First-principles data

α-cristobalite SiO2(101) slab bearing 4.9 single silanols (≡Si-OH) per square nanometer of surface, band of the Si-O stretch of OH bonded to Si (mixed with the motion of the slab's own bonds; 2 modes per cell) at the reacting site before the step O-HfCl3* + NH3 → O-HfCl2(NH2)* + HCl (earlier: HfCl4 binds at O-H and loses Cl as HCl), 1.6 nm² cell; DFT (PBEsol) (remark: such values missed their lab check in r2SCAN+rVV10); intensity-weighted ⟨ν̃_harm⟩ 969 1/cm